First-principles data

With HSE06, we obtain for the vacancy-niobium pair (Va_O–Nb_Zr) in monoclinic ZrO2 (charge +2, spin 1/2, on the O site with 3 Zr at a mean 2.09 Å, about C1 symmetry, nucleus: Zr with 7 O at 2.05 to 2.28 Å, 3.4 Å from the atom with the most spin) (remark: not checked against measurements) a quadrupolar coupling constant of ⁹¹Zr of -31.1 MHz and an asymmetry of the EFG tensor of 0.19.
Calculations on La on Zr's site next to interstitial H in HfZrO4 [Pc] (polar orthorhombic phase, Hf and Zr in alternate (001) planes, charge -1, spin 1/2, about C1 symmetry, nucleus: Zr with 7 O at 2.12 to 2.38 Å and 1 H at 2.43 Å, with the most spin) with r²SCAN on HSE06 geometries (remark: not checked against measurements; this charge is never the stable one) yield a quadrupolar coupling constant of ⁹¹Zr of -16.7 MHz.